- MnNiAl [No. 194], +2% uniaxial strain along [1-100], other dimensions held: revPBE average DOS within approximately ±0.2 eV of the Fermi level 0.651 states/eV per atom, degree of spin polarisation around E$_{F}$ -41.41 %, largest atomic spin magnetic moment 3.050 Bohr magnetons
- Mg$_{2}$Ga$_{2}$O$_{5}$ [No. 11]: SevenNet-l3i5+D3(BJ) (machine-learned potential) polycrystalline shear modulus in the Voigt-Reuss-Hill approximation 47.24 GPa, Young's modulus E in the Hill approximation 123.4 GPa, Poisson's ratio from the Hill-averaged bulk and shear moduli 0.306, polycrystalline longitudinal elastic wave velocity v$_{l}$ 6.407 km/s, shear sound speed (polycrystalline) 3.388 km/s, θ$_{D}$ from elastic constants 492.2 K